Computed values

When CrIrTiZn (F-43m) (moments aligned ↑↑↓↓) is calculated with AM05, the magnetic moment is 0.00 μB per atom.
When Cs2NiRhS4 (P2/c) (-2% uniaxial strain along [010]) is calculated with r²SCAN+rVV10, the magnetic moment is 0.12 μB per atom.
We ran LDA on CuNiRh4 (P3m1) and found that its magnetic moment is 0.19 μB per atom.
When TiSnVS6 (P-31c) is calculated with LDA, the magnetic moment is 0.05 μB per atom.
We ran WC on AuCo2Sn2 (Pmma) and found that its magnetic moment is 0.11 μB per atom.
We ran r2SCAN on GaVZn (P63/mmc) (at 6 GPa) and found that its magnetic moment is 0.48 μB per atom.
When CoCr4GaS8 (F-43m) is calculated with HSE06, the magnetic moment is 1.00 μB per atom.
When CrHfN3Nb (C2/m) is calculated with HSE12s (remark: not the ground state), the magnetic moment is 0.46 μB per atom.